Calculated properties

Within RPBE//rev-vdW-DF2, the surface step BHOC(CH3)(CHC(CH3)(O))* → BOC(CH3)(CHC(CH3)(O))* + H* on the Rh(100) surface (remark: not checked against measurements; a bond is so stretched that an adsorbate may be little more than its pieces) is found to have a reaction energy relative to isolated adsorbed species, without coadsorbate interactions of -0.92 eV.
Within DD-PBE0 on HSE06 geometries, an O vacancy complexed with H at an interstitial site in hexagonal La2O3 (P-3m1) (charge -3, spin 1, on the O site with 4 La at a mean 2.39 Å, about C3v symmetry, nucleus: O with 4 La at 2.34 to 2.43 Å, 2.39 Å from the atom with the most spin, mean of 6 alike) (remark: not fully relaxed) is found to have a ¹⁷O isotropic hyperfine coupling constant of -1.26 MHz, an axial component of the ¹⁷O hyperfine tensor, (A∥ − A_iso)/2 of -0.90 MHz, a CQ(¹⁷O) of 0.64 MHz and a Voronoi atomic spin population ρ of 0.046 electrons.
The band of the O-H stretch of weakly hydrogen-bonded OH bonded to Si (the higher in wavenumber of 2 such; 2 modes per cell) at the reacting site before the step O-H* + SiH3(NiPr2) → O-SiH3* + HNiPr2 on α-cristobalite SiO2(101) with a single-silanol density of 4.9 nm⁻² (supercell cross-section 1.6 nm²) was studied in r2SCAN+rVV10 (remark: such values missed their lab check in r2SCAN+rVV10; rough for a hydrogen-bonded group), where its Morse-corrected vibrational frequency equals 3582 cm^-1.
An O atom (neighbours Ga at 1.91 Å (which has 4 O), Zn at 1.92 Å (4 O), Zn at 1.97 Å (3 O), Zn at 2.06 Å (3 O); 2.77 Å from the defect) at an O vacancy (charge 0; the missing O was bonded to 4 Zn; nearest metals Zn at 1.6 Å, Zn at 1.7 Å, Zn at 1.7 Å, Zn at 1.9 Å and Zn at 3.7 Å) in amorphous Ga-Zn oxide (Ga:Zn = 1:5) (1 eV broadening, energy scale calibrated to ZnO's measured peak) was studied in r2SCAN with half a core hole (remark: not checked against measurements; a learned potential made the glass), where its X-ray absorption cross-section σ at O K-edge peak 1 of 2 equals 1.47 Mb and its σ_peak (O K-edge, 2nd of 2 peaks) equals 0.62 Mb.